Calculated properties

r²SCAN run on V5Ru6Si (P2/m) finished: C11 = 411 GPa, C12 = 181 GPa, C13 = 201 GPa, C22 = 450 GPa, C23 = 176 GPa, C33 = 427 GPa
r2SCAN+rVV10 run on C9H18N4O6 (P1) finished: C24 = 2.8 GPa, C25 = 1.3 GPa, C26 = -3.9 GPa, C34 = 0.5 GPa, C35 = 0.9 GPa, C36 = -4.8 GPa
r²SCAN run on NiPd4 (I4/mmm) finished: C11 = 282 GPa, C12 = 115 GPa, C13 = 163 GPa, C33 = 233 GPa, C44 = 95.3 GPa, C66 = 51.8 GPa
r²SCAN run on TiTa2Te4 (C2/m) finished: C46 = 3.2 GPa
r²SCAN run on CaPtGe (Pnma) finished: C11 = 134 GPa, C12 = 61.9 GPa, C13 = 67.5 GPa, C22 = 182 GPa, C23 = 90.5 GPa, C33 = 159 GPa
r2SCAN+rVV10 run on LaYIn2Se4 (P2/m) finished: C46 = 10.1 GPa
r²SCAN run on CrNiRh6 (P4/mmm) finished: C11 = 373 GPa, C12 = 179 GPa, C13 = 175 GPa, C33 = 373 GPa, C44 = 176 GPa, C66 = 180 GPa
r²SCAN run on Na2BSO4F3 (P-1) finished: C44 = 13.9 GPa, C55 = 18.9 GPa, C66 = 14.2 GPa, C14 = -0.8 GPa, C15 = 2.0 GPa, C16 = -3.6 GPa